Simulation summary

formula	system	method	remark	change in electron Schottky barrier height on polarization reversal (P away from minus toward the electrode) [eV]
tetragonal BaTiO3(001) film (space group P4mm) between two short-circuited RuO2-terminated SrRuO3(001) electrodes	17 cation planes thick, ending in BaO, cubic perovskite SrRuO3 strained to fit the film, abrupt single-domain model, with Pb in place of all the outermost cations at its top interface, at the bottom electrode	PBEsol on r2SCAN+rVV10 geometries	the same calculation in r2SCAN+rVV10 missed its lab check; sensitive to spin; a band edge may be pinned at the Fermi level; a band edge is near the Fermi level in r2SCAN+rVV10, so carriers may spill into the film; includes any change in the interface's bonding	0.75
ferroelectric o-phase (Pca21) Hf0.5Zr0.5O2 (111) layer between two grounded Ru (0001) contacts	6 cation planes thick, ordered alloy, hcp Ru strained to fit the film, abrupt single-domain model, polarization counted from cubic fluorite, with 1/2 N added for each outermost cation at its top interface, at the top electrode	RPBE on r2SCAN+rVV10 geometries	the same calculation in r2SCAN+rVV10 missed its lab check; includes any change in the interface's bonding	-0.05